At the harmonic transition-state theory on rev-vdW-DF2 level, the reaction Ru(C2H5)Cp(CO)2* → Ru(C2H5)Cp(CO)* + CO* on Ru(10-15) precovered with 4.1 C2H5 per nm² (A = 1.69 nm²) (remark: this method missed its lab check on clean surfaces' barriers; any barrier to entering the layer is left out; may be too fast, as any rise to the separated fragments isn't counted) shows a log10 of the unblocked reaction probability per gas-surface encounter at 300 °C (no blocking by the layer) of 0.0. At the harmonic transition-state theory on rev-vdW-DF2 level, *Mo(CH2CHCHCH2)3 → *Mo(CH2CHCHCH2)2(CH2CHCHCH) + *H on Mo(110) predosed with oxygen to 11.4 atoms nm⁻² (A = 1.75 nm²) (remark: this method missed its lab check on clean surfaces' barriers; the layer has a lower arrangement that the search missed; a lower path may have been missed; any barrier to entering the layer is left out; may be too fast, as any rise to the separated fragments isn't counted) shows a log10 of the unblocked reaction probability per gas-surface encounter at 300 °C (no blocking by the layer) of 0.0.